First-principles data

| Crystal | Case | Method | Remark | Result |
|---|---|---|---|---|
| the gas-phase protolysis MoO2(CH3O)Cl + CH3OH → MoO2(CH3O)2 + HCl | - | CCSD(T)//ωB97X-D3(BJ) | the same calculation in ωB97M-V missed its lab check on transition metals' reaction enthalpies | reaction enthalpy at 298 K 17.9 kJ/mol |
| the gas-phase oxidative addition RhCl3 + CH3CH2I → Rh(C2H5)Cl3I | - | r2SCAN-D4//ωB97X-D3(BJ) | the same calculation in ωB97M-V missed its lab check on transition metals' reaction enthalpies; a ground state's spin is unsure; a species has a lower, rearranged form | reaction enthalpy at 298 K -84.9 kJ/mol |
| the gas-phase ligand exchange Ti(N(CH3)2)2Cl2 + BH3 → TiH(N(CH3)2)Cl2 + BH2N(CH3)2 | - | PW6B95-D3(BJ)//ωB97X-D3(BJ) | not checked against measurements | reaction enthalpy at 298 K -42.7 kJ/mol |
| MoH3Cl + H2 → MoH4 + HCl (gas-phase protonolysis) | - | PBE0-D3(BJ)//ωB97X-D3(BJ) | the same calculation in ωB97M-V missed its lab check on transition metals' reaction enthalpies | reaction enthalpy at 298 K 145.1 kJ/mol |
| gas-phase Hhfac-elimination reaction Ir(hfac)(CO)2 + HCl → IrCl(CO)2 + Hhfac | Hhfac: hexafluoroacetylacetone (enol), hfac: hexafluoroacetylacetonate | PBE0-D3(BJ)//ωB97X-D3(BJ) | the same calculation in ωB97M-V missed its lab check on transition metals' reaction enthalpies | reaction enthalpy at 298 K 79.4 kJ/mol |
| In(CH3)2(OH) + H2O → In(CH3)(OH)2 + CH4 (gas-phase protonolysis) | - | r2SCAN-D4//ωB97X-D3(BJ) | - | reaction enthalpy at 298 K -59.6 kJ/mol |
| vapor-phase exchange reaction of Ta(CH3O)5 with SiH3N(CH3)2 yielding Ta(N(CH3)2)(CH3O)4 and SiH3OCH3 | - | ωB97M-V//ωB97X-D3(BJ) | not checked against measurements | reaction enthalpy at 298 K 6.1 kJ/mol; Gibbs energy of reaction at 100 °C and 1 bar 10.3 kJ/mol; Gibbs energy of reaction at 200 °C and 1 bar 11.6 kJ/mol; Gibbs energy of reaction at 300 °C and 1 bar 12.9 kJ/mol; Gibbs energy of reaction at 400 °C and 1 bar 14.3 kJ/mol |
| gas-phase protolysis ScCp2Cl + HCOOH → Sc(HCOO)CpCl + CpH | - | ωB97M-V//ωB97X-D3(BJ) | this method missed its lab check on transition metals' reaction enthalpies | reaction enthalpy at 298 K -40.3 kJ/mol; Gibbs energy of reaction at 100 °C and 1 bar -43.7 kJ/mol; Gibbs energy of reaction at 200 °C and 1 bar -44.5 kJ/mol; Gibbs energy of reaction at 300 °C and 1 bar -45.3 kJ/mol; Gibbs energy of reaction at 400 °C and 1 bar -46.1 kJ/mol |
| the gas-phase protolysis HfCl2F2 + HF → HfClF3 + HCl | - | PBE0-D3(BJ)//ωB97X-D3(BJ) | the same calculation in ωB97M-V missed its lab check on transition metals' reaction enthalpies | reaction enthalpy at 298 K -18.5 kJ/mol |
| the gas-phase abstraction SiH3N(CH3)2 + CF3 → SiH2N(CH3)2 + CHF3 | - | r2SCAN-D4//ωB97X-D3(BJ) | - | reaction enthalpy at 298 K -67.8 kJ/mol |
| gas-phase protolysis Ir(cod)Cp + HI → Ir(cod)I + CpH | cod: 1,5-cyclooctadiene | PBE0-D3(BJ)//ωB97X-D3(BJ) | the same calculation in ωB97M-V missed its lab check on transition metals' reaction enthalpies | reaction enthalpy at 298 K 73.3 kJ/mol |
| HfH(CH3O)3 + H2 → HfH2(CH3O)2 + CH3OH (gas-phase protonolysis) | - | PW6B95-D3(BJ)//ωB97X-D3(BJ) | the same calculation in ωB97M-V missed its lab check on transition metals' reaction enthalpies | reaction enthalpy at 298 K 178.4 kJ/mol |
| exchange reaction Ga(C2H5)(CH3)2(g) + Al(CH3)3(g) → Ga(CH3)3(g) + Al(C2H5)(CH3)2(g) | - | PBE0-D3(BJ)//ωB97X-D3(BJ) | not checked against measurements | reaction enthalpy at 298 K 3.0 kJ/mol |
| Ti(NH2)3F + NH3 → Ti(NH2)4 + HF (gas-phase protonolysis) | - | ωB97M-V//ωB97X-D3(BJ) | this method missed its lab check on transition metals' reaction enthalpies | reaction enthalpy at 298 K 117.4 kJ/mol; Gibbs energy of reaction at 100 °C and 1 bar 117.2 kJ/mol; Gibbs energy of reaction at 200 °C and 1 bar 116.8 kJ/mol; Gibbs energy of reaction at 300 °C and 1 bar 116.1 kJ/mol; Gibbs energy of reaction at 400 °C and 1 bar 115.3 kJ/mol |
| Sc(NH2)Br2 + NH3 → Sc(NH2)2Br + HBr (gas-phase protonolysis) | - | r2SCAN-D4//ωB97X-D3(BJ) | the same calculation in ωB97M-V missed its lab check on transition metals' reaction enthalpies | reaction enthalpy at 298 K 110.1 kJ/mol |
| gas-phase ligand exchange Ru(acac)2(CO)2 + SiH2I2 → Ru(acac)I(CO)2 + SiH2IOC(CH3)(CHC(CH3)(O)) | acac: acetylacetonate | PW6B95-D3(BJ)//ωB97X-D3(BJ) | not checked against measurements | reaction enthalpy at 298 K 20.2 kJ/mol |
| exchange reaction ZrH2F2(g) + SiH4(g) → ZrH3F(g) + SiH3F(g) | - | r2SCAN-D4//ωB97X-D3(BJ) | not checked against measurements | reaction enthalpy at 298 K 125.0 kJ/mol |
| exchange reaction IrCl(CO)3(g) + Si2H6(g) → IrH(CO)3(g) + SiH3SiH2Cl(g) | - | PBE0-D3(BJ)//ωB97X-D3(BJ) | not checked against measurements | reaction enthalpy at 298 K -18.1 kJ/mol |
| Nb(CH3)3Cl2 + CH3OH → Nb(CH3O)(CH3)2Cl2 + CH4 (gas-phase protonolysis) | - | PW6B95-D3(BJ)//ωB97X-D3(BJ) | the same calculation in ωB97M-V missed its lab check on transition metals' reaction enthalpies | reaction enthalpy at 298 K -173.2 kJ/mol |
| gas-phase silylation TaCp(CO)4 + SiH4 → Ta(SiH3)(CO)4 + CpH | - | PBE0-D3(BJ)//ωB97X-D3(BJ) | not checked against measurements; an atom bridges the metal and another atom in the product | reaction enthalpy at 298 K 270.4 kJ/mol |
| SiBr3Cl + HCl → SiBr2Cl2 + HBr (gas-phase protonolysis) | - | r2SCAN-D4//ωB97X-D3(BJ) | - | reaction enthalpy at 298 K -7.1 kJ/mol |
| exchange reaction SiH3N(CH3)2(g) + SiCl(CH3)3(g) → SiH2ClN(CH3)2(g) + SiH(CH3)3(g) | - | PW6B95-D3(BJ)//ωB97X-D3(BJ) | not checked against measurements | reaction enthalpy at 298 K 0.1 kJ/mol |
| gas-phase protolysis Cu(P(CH3)3)Cp + HCOOH → Cu(P(CH3)3)(HCOO) + CpH | - | PBE0-D3(BJ)//ωB97X-D3(BJ) | the same calculation in ωB97M-V missed its lab check on transition metals' reaction enthalpies | reaction enthalpy at 298 K 7.8 kJ/mol |
| exchange reaction InF3(g) + SnCl4(g) → InClF2(g) + SnCl3F(g) | - | CCSD(T)//ωB97X-D3(BJ) | not checked against measurements | reaction enthalpy at 298 K -30.4 kJ/mol |
| gas-phase reaction CH2CNCCH → CHCNC + CH2 | - | RPBE//PBE0-D3(BJ) | not checked against measurements | reaction enthalpy at 298 K 397.7 kJ/mol |
| oxidative addition Mo(CO)5(g) + HBr(g) → MoHBr(CO)5(g) | - | r2SCAN-D4//ωB97X-D3(BJ) | the same calculation in ωB97M-V missed its lab check on transition metals' reaction enthalpies; the path may end in a higher isomer of the product | reaction enthalpy at 298 K -78.2 kJ/mol |
| the gas-phase ligand exchange TaH2(CH3O)3 + SiH4 → TaH3(CH3O)2 + SiH3OCH3 | - | r2SCAN-D4//ωB97X-D3(BJ) | not checked against measurements | reaction enthalpy at 298 K 73.9 kJ/mol |
| the gas-phase ligand exchange RhCl(PF3)2 + Al(C2H5)3 → Rh(C2H5)(PF3)2 + Al(C2H5)2Cl | - | r2SCAN-D4//ωB97X-D3(BJ) | not checked against measurements | reaction enthalpy at 298 K -109.2 kJ/mol |
| gas-phase silylation Sc(Me-amd)3 + SiH4 → Sc(Me-amd)2(SiH3) + HMe-amd | HMe-amd: N,N'-dimethylacetamidine, Me-amd: N,N'-dimethylacetamidinate | ωB97M-V//ωB97X-D3(BJ) | not checked against measurements | reaction enthalpy at 298 K 174.0 kJ/mol; Gibbs energy of reaction at 100 °C and 1 bar 144.2 kJ/mol; Gibbs energy of reaction at 200 °C and 1 bar 135.7 kJ/mol; Gibbs energy of reaction at 300 °C and 1 bar 127.0 kJ/mol; Gibbs energy of reaction at 400 °C and 1 bar 118.3 kJ/mol |
| exchange reaction SiH3N(CH3)2(g) + BBr3(g) → SiH2BrN(CH3)2(g) + BHBr2(g) | - | ωB97M-V//ωB97X-D3(BJ) | not checked against measurements | reaction enthalpy at 298 K -48.9 kJ/mol; Gibbs energy of reaction at 100 °C and 1 bar -49.9 kJ/mol; Gibbs energy of reaction at 200 °C and 1 bar -49.7 kJ/mol; Gibbs energy of reaction at 300 °C and 1 bar -49.4 kJ/mol; Gibbs energy of reaction at 400 °C and 1 bar -49.0 kJ/mol |
| gas-phase protolysis Pt(acac)2 + H2O2 → Pt(acac)(OOH) + Hacac | Hacac: acetylacetone (enol), acac: acetylacetonate | ωB97M-V//ωB97X-D3(BJ) | this method missed its lab check on transition metals' reaction enthalpies | reaction enthalpy at 298 K 127.7 kJ/mol; Gibbs energy of reaction at 100 °C and 1 bar 112.0 kJ/mol; Gibbs energy of reaction at 200 °C and 1 bar 107.3 kJ/mol; Gibbs energy of reaction at 300 °C and 1 bar 102.5 kJ/mol; Gibbs energy of reaction at 400 °C and 1 bar 97.7 kJ/mol |
| TaCl4I + HI → TaCl3I2 + HCl (gas-phase protonolysis) | - | PW6B95-D3(BJ)//ωB97X-D3(BJ) | the same calculation in ωB97M-V missed its lab check on transition metals' reaction enthalpies | reaction enthalpy at 298 K 9.5 kJ/mol |